First-principles data

formula	symmetry	measured	functional	result
9R-CsNiF<sub>3</sub>	-	CsNiF3 (P63/mmc): refractive index 1.4784 (at 589 nm, middle principal value)	r2SCAN+U shifted to the HSE06 gap	n(0) 1.57; high-frequency dielectric constant 2.45; real refractive index (589 nm) 1.58; long-wavelength birefringence 0.011; double refraction for 589 nm light 0.011; reciprocal dispersive power 73
SrRuIrO6	P312	-	r2SCAN shifted to the HSE06 gap	n(0) 2.77; high-frequency dielectric constant 7.69; real refractive index (589 nm) 3.97; long-wavelength birefringence 0.726; double refraction for 589 nm light 0.917; optical absorption edge at 1 μm⁻¹ (direct transitions only) 1.82 eV
triclinic K<sub>2</sub>UO<sub>2</sub>(C<sub>2</sub>O<sub>4</sub>)(SO<sub>4</sub>)·3H<sub>2</sub>O	P-1	-	r2SCAN+U shifted to the HSE06 gap	n(0) 1.58; high-frequency dielectric constant 2.51; real refractive index (589 nm) 1.60; long-wavelength birefringence 0.032; double refraction for 589 nm light 0.041; reciprocal dispersive power 37
monoclinic C<sub>14</sub>H<sub>20</sub>N<sub>2</sub>O<sub>2</sub>	P2<sub>1</sub>/c	-	r2SCAN+rVV10 shifted to the HSE06 gap	n(0) 1.73; high-frequency dielectric constant 2.99; real refractive index (589 nm) 1.77; long-wavelength birefringence 0.154; double refraction for 589 nm light 0.183; reciprocal dispersive power 24
monoclinic Cs<sub>2</sub>Li<sub>2</sub>P<sub>2</sub>Se<sub>6</sub>	C2/m	-	r2SCAN+rVV10 shifted to the HSE06 gap	n(0) 2.16; high-frequency dielectric constant 4.66; real refractive index (589 nm) 2.28; long-wavelength birefringence 0.181; double refraction for 589 nm light 0.224; optical absorption edge at 1 μm⁻¹ (direct transitions only) 2.95 eV
tetragonal Ca<sub>4</sub>CdO<sub>5</sub>	I4/m	-	r2SCAN shifted to the HSE06 gap	n(0) 1.90; high-frequency dielectric constant 3.62; real refractive index (589 nm) 1.94; long-wavelength birefringence 0.006; double refraction for 589 nm light 0.008; reciprocal dispersive power 34
rhombohedral C<sub>8</sub>H<sub>12</sub>FeK<sub>2</sub>N<sub>12</sub>	R-3	-	r2SCAN+rVV10 shifted to the HSE06 gap	n(0) 1.66; high-frequency dielectric constant 2.75; real refractive index (589 nm) 1.68; long-wavelength birefringence 0.079; double refraction for 589 nm light 0.082; reciprocal dispersive power 38
hexagonal LiBaBi	P6<sub>3</sub>/mmc	-	r2SCAN shifted to the HSE06 gap + spin-orbit coupling	n(0) 3.27; high-frequency dielectric constant 10.7; real refractive index (589 nm) 4.06; long-wavelength birefringence 0.290; double refraction for 589 nm light 0.510; optical absorption edge at 1 μm⁻¹ (direct transitions only) 0.72 eV